Calculated properties

bare (110)-oriented molybdenum surface, surface Mo atom (bonded to H and 10 Mo, and to Si of the adsorbate; level with the adsorbate-free surface's top heavy atom; one of 2 alike) beside reacted SiH4 (split into SiH (on Mo) and 3 × H (on Mo)), θ = 0.89 nm⁻² by r²SCAN+rVV10 (remark: other products may be lower) → d(Mo–H) 1.93 Å, min. Mo-Mo bond distance 2.66 Å, largest bonded Mo–Mo distance 3.32 Å, surface–adsorbate Mo–Si bond length 2.41 Å